First-principles data

4H-SiC, (Cᵢ + S_{C}) complex, on the hexagonal site of C, net spin 1 μB at charge +1 and 0 μB at charge 0, in a metastable form at charge +1 / HISS (remark: it has rearranged away from the named sites) / configuration-coordinate difference ΔQ between the q = +1 and q = 0 equilibrium geometries 4.47 amu^½ Å / maximum ionic displacement between the +1 and 0 charge states 0.65 Å
isolated Y adatom on Fe(100) / transition-state theory on r2SCAN+rVV10 with RPBE's prefactor (remark: this method missed its lab check on barriers; only a scale, as the barrier is under 3 kT) / k_hop per path along the easiest direction (T = 400 °C) 1.2e+11 s⁻¹
interstitial oxygen near the interface of SiO₂ with Si₀.₅Ge₀.₅(001) pseudomorphically strained to Si, 2.4 Å into the amorphous SiO2 from interface 1, bonded to 2 Si at charge 0, bonded to 2 Si at charge -2 / HSE06 (remark: one site in one model; one charge is only metastable; includes a wider rearrangement of the stack; the defect moves or rebonds away from this site; not converged with the cell's size; its depth differs with its charge; this method missed its lab check) / -1/-2 CTL referenced to the VBM of amorphous SiO₂ 2.98 eV / EC − Et (-1/-2, a-SiO₂) 4.49 eV
InAlP2 in P-4m2, tetragonal, bismuth dopant on an aluminum site / DD-RSH-CAM / emission FWHM at 300 K for electron capture in charge state +1 0.24 eV
the reaction Al(CH3)3Cl* + Rh(CO)2* → Al(CH3)2Cl* + Rh(CH3)(CO)2* on Rh(100) / harmonic transition-state theory on rev-vdW-DF2 (remark: this method missed its lab check on barriers; the path may rise further; only an estimate, as no saddle converged; further bonds break past the saddle) / 300 °C reverse rate constant per site at unit coverages, log10(k/s⁻¹) -0.1
monoclinic HfO₂(001) film with Ti₃AlC(001) top and bottom electrodes, Al atom (bonded to 7 Ti at 2.72 to 2.90 Å, 1 Al at 2.74 Å and 1 Hf at 3.35 Å; bonded to the added Al; in the electrode's outer plane) at Al on Ti's site (in the electrode's outer plane) in a stack / LAK ΔSCF on r2SCAN geometries (remark: atoms' shifts narrowly missed their lab check; one small model of the interface; the stack's own moments are left out) / Al 2p XPS peak position in binding energy (EF = 0, calibrated to one measured peak) 71.75 eV
niobium-doped 2H-MoTe₂ (P63/mmc) at a doping level of 5.4×10²⁰ atoms/cm³ (4.17% Mo-site substitution), bulk layered crystal, periodic array of neutral dopants, at the undoped r2SCAN+rVV10 lattice, no spin-orbit coupling / TASK on r2SCAN+rVV10 geometries (remark: not checked against measurements; the sampled k-points may miss some valleys) / E_VBM − EF of the pure host at equal hole concentration with a homogeneous compensating background charge 0.131 eV
H/Si(110) (H-capped everywhere but the reacting site), band of the symmetric Si-Cl stretch of Cl bonded to Si (mixed with the motion of the slab's own bonds; Si-Si stretch of Si bonded to three Cl and Si; the lower in wavenumber of 2 such; one mode per cell) at the reacting site after the step SiCl4(g) → SiCl3* + Cl* (at two bonded surface atoms (bare Si and bare Si)), 1.3 nm² cell / r2SCAN+rVV10 (remark: the product may have lower forms) / mean bond length ⟨r⟩ of the stretching bonds 2.047 Å / longitudinal Cartesian force constant between the bonded atoms 14.5 eV/Å²
metathesis reaction NbCl₅ + GeH₄ → NbHCl₄ + GeH₃Cl in the gas phase / transition-state theory with Eckart tunneling on PBE0-D3(BJ)//ωB97X-D3(BJ) (remark: not checked against measurements) / decadic logarithm of the reaction rate constant in cm³ per molecule per second at 100 °C in the high-pressure limit -24.8 / decadic logarithm of the reaction rate constant in cm³ per molecule per second at 200 °C in the high-pressure limit -22.3 / decadic logarithm of the reaction rate constant in cm³ per molecule per second at 300 °C in the high-pressure limit -20.6 / decadic logarithm of the reaction rate constant in cm³ per molecule per second at 400 °C in the high-pressure limit -19.4
isolated Mg adatom on Zr(0001) / RPBE (remark: the same calculation in r2SCAN+rVV10 missed its lab check on barriers; the program warned about an electronic state; the slab's magnetism may be an artefact) / lowest-barrier direction's hop activation energy 0.075 eV
tetragonal GeO₂, (N_{O} + As_{Ge}) complex, in its lowest form at each charge / HSE06 (remark: the supercell may bias an open shell's anisotropy; not checked against measurements) / variation in defect formation energy with Fermi level at the top of the valence band, charge state +1, isotropic volume change of -1.5% 25 meV / variation in defect formation energy with Fermi level at the top of the valence band, charge state +1, isotropic volume change of +1.5% -27 meV / ΔE_form (-2% biaxial strain, (001) plane, q = +1, EF at VBM) 34 meV / ΔE_form (+2% biaxial strain, (001) plane, q = +1, EF at VBM) -60 meV / ΔE^f (q = +1, EF = Ev, σ ∥ [100], ε = -1%) -1 meV / ΔE^f (q = +1, EF = Ev, σ ∥ [100], ε = +1%) -13 meV
initially clean Mo(110) with 3.6 S atoms added per nm², recoil ejection of S from the surface, kick along the outward normal to the S atom, which has 4 S-Mo bonds to the surface and is outermost, 0.84 nm² cell at 0 K, one trajectory after a recoil of 7.057 eV / r2SCAN molecular dynamics / normal component of the S kinetic energy after 8.44 fs 5.77 eV / normal component of the S kinetic energy after 18.48 fs 3.59 eV / normal component of the S kinetic energy after 31.91 fs 1.73 eV / normal component of the S kinetic energy after 47.54 fs 1.00 eV / normal component of the S kinetic energy after 71.92 fs 0.54 eV / normal component of the S kinetic energy after 101.64 fs 0.35 eV
(001)-oriented polar orthorhombic Hf₀.₅Zr₀.₅O₂ (space group Pca2_1) between short-circuited (110)-oriented molybdenum electrodes, 8 cation planes thick, ordered alloy, bcc Mo strained to fit the film, single domain, polarization counted from cubic fluorite, with Si in place of all the outermost cations at its top interface, polarized toward the top interface / LDA on r2SCAN+rVV10 geometries (remark: the same calculation in HSE06 missed its lab check; an interface reacted) / Φn (P pointing toward the interface) 0.68 eV
N adatom on free-standing monolayer WSi₂N₄ / rev-vdW-DF2 / stable charge state at midgap Fermi level -1 e
magnesium- and silicon-codoped wurtzite GaN, with 16.7% and 16.7% of cation sites occupied, respectively, (0001) film at -2% biaxial strain, one quasi-random Ga32Mg8Si8N48 cell, uniform polarization reversal through the layered hexagonal structure / r2SCAN+rVV10 / volume per cation at the transition state 22.00 Å3 / c/a ratio at the saddle point 1.703 / calculated energy gap (at the transition state) 2.06 eV
B impurity in a Σ3(110) twist boundary of BCC W, interstitial, 1.17 solute atoms per nm² / r²SCAN / d_min(B-W) 2.08 Å / net Bader charge of the B solute atom -1.29 e / segregation-induced normal expansion of the grain boundary, relative to the undecorated boundary 0.06 Å
HfZrO4 in Pc, Zn on Hf's site, net spin 1 μB at charge -1 and 0 μB at charge -2 / DD-r2SCAN (remark: one charge is never the lowest (negative U)) / configuration-coordinate difference ΔQ between the q = -1 and q = -2 equilibrium geometries 3.12 amu^½ Å / maximum ionic displacement between the -1 and -2 charge states 0.22 Å
zinc-blende ZnS in F-43m, H on S's site / r2SCAN with HSE06 band edges (remark: the host's gap may be too narrow; this method missed its lab check) / (1+/1-) thermodynamic transition level above the valence band edge 2.47 eV / (1+/1-) thermodynamic transition level below the conduction band edge 0.91 eV
gas-phase oxidative addition Rh(EtCp) + HI → RhH(EtCp)I / ωB97X-D3(BJ) / Hirshfeld atomic charge on rhodium in reactant 1 0.23 e / I–H bond length (reacting bond, second reactant) 1.61 Å / I-H Mayer BO (reacting bond, reactant 2) 0.99 / Hirshfeld partial charge on the I atom of the second reactant -0.06 e
bare α-Al2O3(0001), surface O atom (bonded to 3 Al, and to Nb of the adsorbate; level with the adsorbate-free surface's top heavy atom; one of 3 alike) beside intact adsorbed NbCl5, coverage 0.73 per nm² / HSE06 ΔSCF on r2SCAN+rVV10 geometries (remark: its lab check passed, but had no case like this; at best metastable, as a reacted form is lower) / O 1s binding energy (referenced to the vacuum level of the adsorbate-free surface, calibrated to one measured line) 536.25 eV / EB(O 1s) − EB(substrate O 1s) 1.02 eV
Zn-W co-doped m-Hf₀.₅Zr₀.₅O₂ (P21/c), 3.12 cat% Zn and 3.12 cat% W, stress-free, one quasi-random Hf15Zr15ZnWO64 cell / PBEsol (remark: not checked against measurements) / mean optical dielectric constant 5.22
4H-SiC(112̄0) with an overlayer of SiO₂, Si atom (bonded to 1 O at 1.82 Å and 3 C at 1.85 to 1.86 Å; 1.9 Å from the defect's centre; 2.3 Å into the 4H-SiC from the interface) at a C vacancy (charge 0; 2.2 Å into the 4H-SiC from the interface) in a stack / PBEsol ΔSCF on HSE06 geometries (remark: atoms' shifts narrowly missed their lab check; one small model of the interface; atoms move off their sites; the frozen core made Si's shifts 12% too large in test molecules) / Si 2p core-level shift relative to the mean binding energy inside defect-free 4H-SiC 0.98 eV / ΔE_init(Si 2p) relative to the mean binding energy inside defect-free 4H-SiC 0.85 eV / screening contribution to the Si 2p binding-energy shift, referenced to the average peak position inside the 4H-SiC without the defect 0.13 eV
V2AlC in P63/mmc, Cr migration by the vacancy mechanism, on Al's site, paired with a vacancy of Al / r²SCAN (remark: not checked against measurements) / vacancy–solute binding energy, positive for attraction -0.03 eV
C in Fd3̄m, (Sn_{C} + Be_{C}) complex, charge +1, spin 1/2, about Cs symmetry, nucleus: C with 4 C at 1.53 to 1.55 Å, 2.36 Å from the atom with the most spin, mean of 2 alike / HSE06 / isotropic HFCC for ¹³C 8.99 MHz / b(¹³C) (where A∥ = a + 2b) 2.73 MHz / N↑ − N↓ in the atom's Voronoi cell 0.019 electrons / integrated s spin density inside the atomic PAW sphere 0.002 electrons / spin-up minus spin-down p occupation in the atom's PAW sphere 0.013 electrons